First-principles data

## Ti2ScB4N [R3m]
r2SCAN results
energy of formation: -1.29 eV per atom